First-principles data

compound & system & theory & remark & result \\
\hline
H/Si(001)-(2×1) & band of the scissor of GeH2 bonded to two Si (2 modes per cell) at the reacting site before the step H* + H* → H2(g) (with one atom from each of two neighbouring top atoms that aren't dimerised (GeH-H and GeH-H); each site atom also has an outer H), cell area 2.4 nm² & PBEsol & not checked against measurements & infrared intensity I$_{⊥}$ (per cell, field perpendicular to the surface plane) 14 km/mol \\
coincidence interface of tetragonal MoSi2(110) with TiN(001) & 6:12 supercell match, relative rotation 1.7°, with the strain (2.7% and -3.8%) applied to TiN & r2SCAN+rVV10 & not checked against measurements; an idealized interface; the partner is strained, as a thick film wouldn't be & work of cleavage in MoSi$_{2}$, interfacial layer retained at the interface 3.78 J/m² \\
CNH(ads) → NH(ads) + C(ads) on Si-terminated NbSi$_{2}$(10$\bar{1}$2) & - & harmonic transition-state theory on r2SCAN+rVV10//rev-vdW-DF2 & the same calculation in rev-vdW-DF2 missed its lab check on barriers; the surface itself rearranges & log10 of the reverse rate constant in s⁻¹ at 300 °C, per site at unit coverages -3.0 \\
Cu monomer on W(110) with a quarter of the first-layer atoms replaced by Al & - & RPBE & the same calculation in r2SCAN+rVV10 missed its lab check on metal adatoms; the added element's arrangement is assumed & energy of adsorption from the free atom (negative for stable adsorption) -3.041 eV \\